| Formula | Case | Theory | Minimum B–Cl bond length [Å] | d_max(B–Cl) [Å] | Bond length between adsorbate B and surface O [Å] | Vertical offset Δz from the highest non-H atom of the pre-adsorption surface [Å] |
|---|---|---|---|---|---|---|
| α-quartz SiO2(10-10) (vicinal silanol density 7.6 nm⁻²) | B atom (bonded to 3 Cl, and to O of the surface) of intact adsorbed BCl3, surface concentration Γ = 0.76 nm⁻² | r²SCAN+rVV10 | 1.82 | 1.85 | 1.54 | 1.4 |